We ran optB86b-vdW on an isolated sheet of rhombohedral BiGeSbTe4 in R3m (1-layer slab) (remark: doubtful) and found that its conduction band minimum below the vacuum level is 4.93 eV.

We ran revPBE on the ZrWTe$_8$ (100) surface in P422 (film 13.0 angstroms in thickness) (remark: doubtful: it includes the strain energy of another functional's geometry) and found that its surface energy per unit area is 0.07 J/m^2.

We ran SevenNet-0 (machine-learned potential) on the (010) surface of SnSiO4 in Pc (5.3 Å film) and found that its surface energy per unit area is 0.55 J/m^2.

We ran MACE-MPA-0+D3(BJ) (machine-learned potential) on neutral antisite S on the Mo sublattice (S$_\text{Mo}$) (next to 3 S and 3 Se) in Mo$_2$SSe$_3$ in P$\bar{3}$m1 (pure-element reservoirs, 36-atom supercell) and found that its defect formation energy is 4.96 eV.